- Li2BaMnV2O8 (P-3): r²SCAN+U average voltage for full Li extraction 3.48 V